First-principles data

Sc2MnNbO7 (space group Cm, no. 8) | HLE17 (remark: doubtful) | average electron effective mass 7.70 m0
Tl2HfZrS4Cl2 (space group Pm, no. 6) | r2SCAN+SOC (remark: doubtful) | average electron effective mass 0.95 m0
CdZn4O5 (space group I-4m2, no. 119) | HSE06 | average electron effective mass 0.23 m0
rubidium hexafluorogermanate (space group Fm-3m, no. 225), in the Cs2GeF6 lattice | r2SCAN | average electron effective mass 0.63 m0
PbMg3SeTe3 (space group Pmm2, no. 25) | LDA | average electron effective mass 0.43 m0
Sn3ZnO4 (space group Pm, no. 6) | r2SCAN | average electron effective mass 0.50 m0
CsTlCuAgBr3Cl (space group P1) | PBEsol | average electron effective mass 1.80 m0
aluminum orthoarsenate (space group Cmmm, no. 65) | TASK | average electron effective mass 0.37 m0
BaBiSbO6 (space group P312) | PBEsol | average electron effective mass 0.48 m0
BePb4SSe4 (space group R3m) | PBEsol | average electron effective mass 0.57 m0
LuSc3C2Cl4 (space group Pm, no. 6) | rVV10 (remark: doubtful: it relaxed to a cell whose proportions differ from the given one's by over 8%) | average electron effective mass 0.60 m0
CdHg2MgS4 (space group Cm, no. 8) | PBEsol | average electron effective mass 0.09 m0
In2CrN3 (space group C2/m) | HSE06 (remark: doubtful) | average electron effective mass 0.41 m0
Ca2PbTe3 (space group P-3m1, no. 164) | PBEsol (remark: doubtful) | average electron effective mass 0.45 m0
RbAsCl3F (space group P1, no. 1) | LDA | average electron effective mass 1.77 m0
MgZn5Te2Se4 (space group Cm, no. 8) | r2SCAN | average electron effective mass 0.13 m0
BTeF (space group Amm2, no. 38) | rVV10 | average electron effective mass 0.50 m0
ScGaY2N4 (space group Cmmm, no. 65) | HLE17 | average electron effective mass 0.34 m0
Y4ScAlN6 (space group C2/m, no. 12) | PBEsol (remark: doubtful: the gap is so narrow that the bands may be inverted) | average electron effective mass 0.21 m0
Mg2PAt (space group I-42d, no. 122) | PBEsol | average electron effective mass 0.14 m0
BaSn2S3 (space group C2/c, no. 15) | PBEsol (remark: doubtful) | average electron effective mass 0.66 m0
PtGe3S4Se2Te2 (space group P1, no. 1) | HSE06+D3(BJ) | average electron effective mass 0.42 m0
PbSi5C6 (space group Pmm2, no. 25) | PBEsol (remark: doubtful) | average electron effective mass 0.29 m0
Ga7P6As (space group R3m, no. 160) | r2SCAN | average electron effective mass 0.31 m0
ScBiOS2 (space group Ima2, no. 46) | rev-vdW-DF2 (remark: doubtful) | average electron effective mass 0.25 m0
Mo4Se5STe2 (space group P1, no. 1) | r2SCAN+D3(BJ)+SOC | average electron effective mass 0.65 m0
CuAg2C3N3Se3 (space group Cm) | LDA | average electron effective mass 0.44 m0
In2GaAlSb4 (space group P-4m2, no. 115) | r2SCAN+rVV10 | average electron effective mass 0.03 m0
Na3AuSe2 (space group R-3c, no. 167) | HSE06 | average electron effective mass 0.35 m0
K2TeBr3Cl3 (space group Cm, no. 8) | r2SCAN (remark: doubtful) | average electron effective mass 0.73 m0
CaAl2C2 (space group P-3m1, no. 164) | r2SCAN | average electron effective mass 0.39 m0
SiSbSe3 (space group R-3, no. 148) | optB88-vdW | average electron effective mass 0.13 m0